Computed values

| formula | case | method | remark | result |
|---|---|---|---|---|
| chlorinated HfO₂(1̄11) (monoclinic) with 2.3 terminal Cl and 6.9 bridging Cl per square nanometre | recoil ejection of HfCl from the surface, HfCl launched outward along the surface normal with 22.82 eV, all its atoms moving at one velocity, 5 Hf-O and 1 Hf-Cl surface bonds, Hf 2.30 Å below the highest atom, 1.31 nm² cell at 0 K, single run | r2SCAN molecular dynamics | - | potential energy change at 109.73 fs 13.87 eV; potential energy change at 139.9 fs 15.90 eV; potential energy change at 172.9 fs 16.13 eV; potential energy change at 211.9 fs 17.23 eV; potential energy change at 259.9 fs 17.53 eV; potential energy change at 307.9 fs 16.32 eV |
| amorphous Si₃N₄ bearing fluorine and NH in a rearranged geometry | one impact of a neutral 25 eV He atom, θi = 0°, b = 1.77 Å from H at +0.7 Å and 1.30 Å from N at 0 Å relative to the top, T_slab = 0 K, depth positive below the host's top atom and negative above | r2SCAN molecular dynamics | one trajectory, not a mean; a learned potential made the glass | potential energy change at 11.9 fs 13.86 eV; potential energy change at 13.1 fs 11.89 eV; potential energy change at 27.5 fs 12.80 eV; potential energy change at 42.1 fs 6.61 eV; potential energy change at 55 fs 5.79 eV; potential energy change at 70.4 fs 5.93 eV |
| OH-saturated Si(111), one OH per top Si | one impact of a neutral 25 eV Ar atom, normal incidence, aimed 0.1 Å from the highest Si atom, on a line passing 0.70 Å from H 2.1 Å above the top and 0.18 Å from O 1.7 Å above the top, slab at 0 K, depth measured below the host's highest atom, negative above it | r2SCAN molecular dynamics | one trajectory, not a mean | potential energy change at 1.2 fs -0.01 eV; potential energy change at 7.1 fs 0.15 eV; potential energy change at 13 fs 1.93 eV; potential energy change at 20.3 fs 9.92 eV; potential energy change at 21.4 fs 11.01 eV; potential energy change at 44.6 fs 6.70 eV |
| S/Mo(110) at a coverage of 14.3 atoms/nm² | recoil ejection of S from the surface, one trajectory with 6.231 eV imparted along the outward normal to the topmost atom, S, held to the surface by 1 S-Mo bond, 0.84 nm² surface cell at 0 K | r2SCAN molecular dynamics | - | potential energy change at 8.89 fs 1.07 eV; potential energy change at 19.31 fs 2.39 eV; potential energy change at 31.59 fs 3.29 eV; potential energy change at 45.98 fs 3.95 eV; potential energy change at 65.74 fs 4.53 eV; potential energy change at 92.46 fs 4.98 eV |
| (101) surface of α-cristobalite SiO₂ bearing 4.9 single silanols per nm², with 0.6 HF per nm² added | recoil ejection of F from the surface, 8.628 eV primary knock-on atom F, 1.62 Å deeper than the outermost atom, 1 F–Si bond to the slab, directed along the normal toward vacuum, 1.63 nm² cell, 0 K, one simulation | r2SCAN molecular dynamics | - | potential energy change at 5.99 fs 1.82 eV; potential energy change at 12.99 fs 3.72 eV; potential energy change at 19.84 fs 4.80 eV; potential energy change at 30.34 fs 5.54 eV; potential energy change at 39.34 fs 6.02 eV; potential energy change at 51.34 fs 6.47 eV |
| O/Al(110) at a coverage of 2.2 atoms/nm² | recoil ejection of O from the surface, outermost O atom with 3 O-Al bonds to the surface, 9.691 eV recoil along the outward surface normal, 0.90 nm² cell, 0 K, single trajectory | r2SCAN molecular dynamics | - | potential energy change at 5.07 fs 1.06 eV; potential energy change at 10.69 fs 3.19 eV; potential energy change at 16.22 fs 4.83 eV; potential energy change at 24.2 fs 5.85 eV; potential energy change at 33.48 fs 6.57 eV; potential energy change at 44.23 fs 7.22 eV |